DFT results

Ga2 Mg4 Sr1 (space group Cmmm, orthorhombic) by PBEsol -> D(E) averaged from about 0.2 eV below to about 0.2 eV above E$_F$ 0.421 states/eV per atom, Hill shear modulus 27.22 GPa, isotropic Young's modulus in the Voigt–Reuss–Hill (VRH) scheme 66.98 GPa, VRH Poisson's ratio 0.230, longitudinal wave velocity of the polycrystalline aggregate 4.856 km s⁻¹, v$_t$ (polycrystal) 2.874 km s⁻¹
Fe4 Ge1, (110)-oriented film, thickness ≈ 9 Å, Co substituted for the outermost Fe by r2SCAN -> net spin moment 1.92 μ_B/atom
Zr6Al2GaN3 (space group C2/m) by r2SCAN -> bulk elastic modulus 147 GPa
B1 C4 Cs1 N4 (space group C2/c, monoclinic), point defect Cd$_\text{B}$, 1 of 4 replaced by PET-OMat-S (machine-learned potential) -> energy of substitution 3.11 eV
wurtzite-derived Mg$_2$PN$_3$, point defect Bi$_\text{P}$, 1 of 8 replaced by r2SCAN -> length of lattice vector a 9.819 Å, unit-cell parameter b 5.669 Å, c-axis length 4.845 Å, average distance from the dopant site to its 4 nearest neighbors 2.051 Å, volumetric strain based on volume per atom 4.241 %
Hf1 Nb2 Ta2 (space group R-3m, rhombohedral) by HSE06 -> D(E) averaged from about 0.4 eV below to about 0.4 eV above E$_F$ 1.096 states/eV per atom
Cu2 Gd1 Si2(100) slab (space group I4/mmm, tetragonal), d$_{slab}$ = 4.0 Å by PBEsol+SOC -> work function Φ 4.06 eV
Cu1 La1 Pd1 Sb2 (space group P4/nmm, tetragonal), neutral point defect V$_\text{Sb}$ (4-fold site), cell size N$_{atoms}$ = 40 by r2SCAN -> average nearest-neighbor outward relaxation at the defect site 0.040 Å, largest displacement of a host atom 0.190 Å
Ba1 Ni2 Si1 (space group P6$_3$/mmc, hexagonal) by OFR2 -> calculated band-gap energy 0.00 eV
N4 Ta1 Zr3 (space group R-3m, rhombohedral), neutral point defect V$_\text{N}$ (next to 6 Zr), relative to the pure elements, supercell of 32 atoms by MACE-MPA-0 (machine-learned potential) -> defect formation enthalpy ΔH$_f$ 2.75 eV
LaZnPS (space group R-3m), (11-20) surface, 10.8 Å film by PBEsol -> surface energy σ 0.54 J m-2
Ni6 Si4 Zr1 (space group P-6m2, hexagonal) by HSE06 -> bulk elastic modulus 204 GPa
Cl3 K2 Tl1 (space group Immm, orthorhombic), neutral point defect K$_\text{Tl}$, relative to the pure elements, supercell of 30 atoms by MACE-MPA-0 (machine-learned potential) -> defect formation enthalpy ΔH$_f$ -1.84 eV
In5 Pt4 Rh2 Sn3 (space group Pm, monoclinic) by optB88-vdW -> calculated band-gap energy 0.00 eV
Ge1 Pt2 (space group P31m, trigonal), point defect W$_\text{Pt}$ (11-fold site), 1 of 18 replaced by BEEF-vdW (remark: doubtful: it includes the strain energy of another functional's geometry) -> energy of substitution 2.23 eV
M'-lutetium tantalate, antimony dopant on a lutetium site, 1/4 substitution by r2SCAN -> length of lattice vector a 5.098 Å, unit-cell parameter b 5.482 Å, c-axis length 5.296 Å, average distance from the dopant site to its 8 nearest neighbors 2.458 Å, volumetric strain based on volume per atom 2.385 %